Simulation summary

optB86b-vdW predicts that a (100) film of IrSn4 (approximately 13 Å thick) has a work function of 4.3 eV.

rMS-RPBEl predicts that orthorhombic YAlC(110) in Cmcm (slab thickness = 16.2 Å) has a work function of 3.0 eV.